Calculated properties

## NbTl3O4 in Imm2
SCAN+rVV10 results
E_f: -1.75 eV atom⁻¹

## CuPt2W in P4/mmm
DFT (r2SCAN) results
E_f: -0.26 eV atom⁻¹

## Sr4Ca in R-3m
hybrid DFT (HSE06) results
E_f: 0.03 eV atom⁻¹

## MgV4C2Sb in P-6m2
DFT-PBEsol results
E_f: -0.32 eV atom⁻¹

## Cu4HfLi in F-43m
BEEF-vdW results
E_f: -0.07 eV atom⁻¹

## Ga5NiCoLa in Imm2
BLYP results
E_f: -0.37 eV atom⁻¹

## Cs2Ag2SeTe in P4mm
DFT (r2SCAN) results
E_f: -0.76 eV atom⁻¹

## RhNiMg4 in Cmmm
DFT-PBEsol results
E_f: -0.23 eV atom⁻¹

## RuZnAs in P4/nmm
r²SCAN+SOC results
E_f: -0.24 eV atom⁻¹

## Sc5ZrC3 in Cm
hybrid DFT (HSE06) results
E_f: -0.64 eV atom⁻¹

## cinnabar-type HgO
RPA@r²SCAN results
E_f: -0.40 eV atom⁻¹
experiment: formation enthalpy = -90.5 kJ/mol, or -0.469 eV/atom (yellow, hexagonal)

## ZnHg2SSe2 in P3m1
DFT-PBEsol results
E_f: -0.34 eV atom⁻¹

## Sn4SSe2Te in Pmm2
DFT-PBEsol results
E_f: -0.39 eV atom⁻¹

## SnBa4SiS8 in Pm
MS1 results
E_f: -1.67 eV atom⁻¹

## Mg2Ba4Sb3As in Cm
LAK results
remark: doubtful: it includes the strain energy of another functional's geometry
E_f: -1.04 eV atom⁻¹

## Zn2NaRbP2 in P-3m1
DFT (r2SCAN) results
E_f: -0.55 eV atom⁻¹

## Mg4CaGe3 in P4/mmm
MS1 results
E_f: -0.35 eV atom⁻¹

## TaRu2ZrN4 in P2/m
DFT (r2SCAN) results
E_f: -0.59 eV atom⁻¹

## V3TaTi4C4 in R3m
DFT-PBEsol results
E_f: -0.57 eV atom⁻¹

## Sr3TiSn2O9 in P-3m1
hybrid DFT (HSE06) results
E_f: -2.59 eV atom⁻¹

## InTlRbCsO4 in P2/m
SevenNet-0 (machine-learned potential) results
E_f: -1.23 eV atom⁻¹

## CaCu2GeSe4 in I-42m
DFT-PBEsol results
E_f: -0.60 eV atom⁻¹

## BiSb3S4Te2 in Pm
r²SCAN+D3(BJ) results
E_f: -0.24 eV atom⁻¹

## SnAgMg in F-43m
BEEF-vdW results
remark: doubtful: it includes the strain energy of another functional's geometry
E_f: -0.08 eV atom⁻¹